{"compound": "tetragonal Cu2CdGeSe4", "measured": "band gap 1.2 eV (α, stannite type)", "method": "r2SCAN+rVV10", "theoretical direct band gap [eV]": 0.15}
{"compound": "RaBa5Ta36O96", "space_group": "C2", "method": "r²SCAN", "volume [Å3/atom]": 13}